Simulation summary

Formula & Space group & Method & Remark & Result \\
\hline
C13H10N4O5 & C2 & RS-DDH & - & calculated energy band gap 4.1 eV \\
NiTa2O6 (nickel tantalate) & Cmmm & PBEsol & not the ground state & threshold energy for strong absorption (10 per micrometer) 2.184 eV; reflectance R at λ = 589 nm 25.39 %; refractive index at a wavelength of 589 nm 2.973; extinction coefficient κ (λ = 589 nm) 0.394; refractive index at a wavelength of 193 nm 1.759; extinction coefficient κ (λ = 193 nm) 1.294 \\
BaFeTeO6 & P312 & PET-OMat-S+D3(BJ) (machine-learned potential) & - & C44 31.69 GPa; polycrystalline Poisson's ratio ν (Hill average) 0.413; longitudinal wave velocity of the polycrystalline aggregate 4.702 km/s; transverse wave speed cT in a polycrystalline solid 1.806 km/s; elastic Debye temperature θD 246.1 K \\
CdZnHfSe4 & I-4 & HSE06 & - & average volume per atom 28 Å3/atom \\